Calculated properties

Crystal, System, Theory, Remark, ΔH(298 K) of reaction [eV]
"conversion of one MoO2Cl2(g) with 3 CH3OH(g) to Mo(s), releasing 3 HCHO(g), 2 HCl(g) and 2 H2O(g)", -, ωB97M-V with measured sublimation enthalpies, this method missed its lab check, 1.81
reaction TaCl5(g) + 9 SiH3Cl(g) → TaSi2(s) + 7 SiH2Cl2(g) + 13/2 H2(g), -, ωB97M-V with measured sublimation enthalpies and rev-vdW-DF2's formation energy of the solid, this method missed its lab check, -2.85
reaction Ti(N(CH3)2)3Cp(g) + 2 SiCl4(g) + 5 H2(g) → TiSi2(s) + 3 CH3NCH2(g) + 5/2 C2H4(g) + 8 HCl(g), -, ωB97M-V with measured sublimation enthalpies and rev-vdW-DF2's formation energy of the solid, this method missed its lab check, 9.18
reaction Ni(Me-amd)2(g) + 2 Al(C2H5)3(g) → Ni(s) + 2 Al(Me-amd)(C2H5)2(g) + C2H4(g) + C2H6(g), "Me-amd: N,N'-dimethylacetamidinate", ωB97M-V with measured sublimation enthalpies, this method missed its lab check, -4.30
the reaction Rh(acac)(CO)2(g) → Rh(s) + 3/2 C2H2(g) + 4 CO(g) + 2 H2(g), acac: acetylacetonate, ωB97M-V with measured sublimation enthalpies, this method missed its lab check, 5.53
reaction Ni(EtCp)2(g) + 6 Al(CH3)2Cl(g) → NiAl3(s) + 3 Al(CH3)Cl2(g) + 23/7 cyclo[C(CHCH3)CHCHCHCH](g) + 131/14 H2(g), -, ωB97M-V with measured sublimation enthalpies and rev-vdW-DF2's formation energy of the solid, this method missed its lab check, 5.39
the reaction Ru(CH2CHCHCH2)(CO)3(g) + 11 N2O(g) → Ru(s) + 7 CO2(g) + 3 H2(g) + 11 N2(g), -, ωB97M(2) with measured sublimation enthalpies, the same calculation in ωB97M-V missed its lab check, -33.43
reaction Mo(N(CH3)2)4(g) + 8 SiHCl3(g) → MoSi2(s) + 6 SiCl4(g) + 4 CH3NCH2(g) + 6 H2(g), -, ωB97M-V with measured sublimation enthalpies and rev-vdW-DF2's formation energy of the solid, this method missed its lab check, 0.46
reaction 5 Al(C2H5)3(g) + TaF5(g) → Ta(s) + 5 Al(C2H5)2F(g) + 5/2 C2H4(g) + 5/2 C2H6(g), -, ωB97M-V with measured sublimation enthalpies, this method missed its lab check, -1.80
the reaction 2 RuH2(PF3)4(g) + 9 SiH2Cl2(g) → Ru2Si3(s) + 6 SiHCl3(g) + 8 PF3(g) + 8 H2(g), -, ωB97M(2) with measured sublimation enthalpies and rev-vdW-DF2's formation energy of the solid, the same calculation in ωB97M-V missed its lab check, 1.33
reaction Ir(acac)(CO)2(g) + 4 Al(CH3)3(g) → IrAl3(s) + AlH2(acac)(g) + 4 C2H2(g) + 2 CO(g) + 5 H2(g) + 4 CH4(g), acac: acetylacetonate, ωB97M-V with measured sublimation enthalpies and rev-vdW-DF2's formation energy of the solid, this method missed its lab check, 6.34
reaction NbH3Cp2(g) + 2 SiH4(g) → NbSi2(s) + 5 C2H2(g) + 11/2 H2(g), -, ωB97M(2) with measured sublimation enthalpies and rev-vdW-DF2's formation energy of the solid, the same calculation in ωB97M-V missed its lab check, 8.57
reaction TiBr4(g) + SiCl4(g) + 4 H2(g) → TiSi(s) + 4 HBr(g) + 4 HCl(g), -, ωB97M-V with measured sublimation enthalpies and rev-vdW-DF2's formation energy of the solid, this method missed its lab check, 5.10
reaction 2 Rh(acac)(CO)2(g) + 9 AlH(CH3)2(g) → Rh2Al9(s) + 2 CH3CCC(CH3)O(g) + 8 C2H2(g) + 6 CO(g) + 49/2 H2(g), acac: acetylacetonate, ωB97M(2) with measured sublimation enthalpies and rev-vdW-DF2's formation energy of the solid, the same calculation in ωB97M-V missed its lab check, 22.29
reaction 3 Rh(Me-amd)(CO)2(g) + 2 Si2H6(g) → Rh3Si4(s) + 3/2 CH3CHNCH3(g) + 3/2 CH3NCCH2(g) + 3 HCN(g) + 6 CO(g) + 9 H2(g), "Me-amd: N,N'-dimethylacetamidinate", ωB97M-V with measured sublimation enthalpies and rev-vdW-DF2's formation energy of the solid, this method missed its lab check, 0.77
the reaction AlH3(N(CH3)3)(g) + 1/2 [RhCl3]2(g) → RhAl(s) + N(CH3)3(g) + 3 HCl(g), -, CCSD(T) with measured sublimation enthalpies and rev-vdW-DF2's formation energy of the solid, -, -4.52